Simulation summary

At the r2SCAN level, the 42 In atoms in a-In–Ga–Zn–O with cation ratio In:Ga:Zn = 3:1:1 (quenched structure 7, no defects) (remark: not checked against measurements; a learned potential made the glass) shows a standard deviation over atoms of the initial-state In 1s shift of 0.30 eV, a lowest initial-state In 1s binding-energy shift (relative to their mean) of -0.52 eV and a highest initial-state In 1s binding-energy shift (relative to their mean) of 0.51 eV.